DFT results

formula	symmetry	method	result
CoAl2	P-62m	r2SCAN	number of 3d electrons per cobalt atom in filled states 8.1; occupied Co 3d band center relative to the Fermi level -1.69 eV; number of 3p electrons per aluminum atom in filled states 2.2; occupied Al 3p band center relative to the Fermi level -4.30 eV
orthorhombic LaZnGa₂	Cmcm	r2SCAN	number of 4s electrons per gallium atom in filled states 1.1; occupied Ga 4s band center relative to the Fermi level -6.42 eV; number of 4p electrons per gallium atom in filled states 2.3; occupied Ga 4p band center relative to the Fermi level -2.72 eV
hexagonal MgV₄GaC₂	P6̄m2	r2SCAN	number of 2p electrons per carbon atom in filled states 3.3; occupied C 2p band center relative to the Fermi level -4.57 eV
monoclinic La₆As₃P₂Se	C2/m	r2SCAN+rVV10	number of 5d electrons per lanthanum atom in filled states 1.9; number of 4f electrons per lanthanum atom in filled states 0.2; occupied La 4f band center relative to the Fermi level -2.00 eV; number of 4s electrons per arsenic atom in filled states 1.5; occupied As 4s band center relative to the Fermi level -10.22 eV; number of 4p electrons per arsenic atom in filled states 3.8
orthorhombic KIO₂Cl₂	Cmcm	r2SCAN+rVV10	number of 3p electrons per potassium atom in filled states 6.0; occupied K 3p band center relative to the valence band maximum -10.93 eV; number of 5p electrons per iodine atom in filled states 2.4; occupied I 5p band center relative to the valence band maximum -4.59 eV; number of 3p electrons per chlorine atom in filled states 5.5; occupied Cl 3p band center relative to the valence band maximum -0.80 eV
Zr3Ni2RuGa3	P-62m	r2SCAN	number of 4d electrons per zirconium atom in filled states 3.1; occupied Zr 4d band center relative to the Fermi level -2.40 eV; number of 3d electrons per nickel atom in filled states 8.8; occupied Ni 3d band center relative to the Fermi level -2.33 eV; number of 4d electrons per ruthenium atom in filled states 7.4; occupied Ru 4d band center relative to the Fermi level -2.41 eV
cubic V₆AuAs	Pm3̄	r2SCAN	number of 4p electrons per arsenic atom in filled states 3.9; occupied As 4p band center relative to the Fermi level -4.83 eV
tetragonal Ca₂CoNi₃As₄	P4̄m2	r2SCAN	number of 4p electrons per arsenic atom in filled states 4.0; occupied As 4p band center relative to the Fermi level -4.14 eV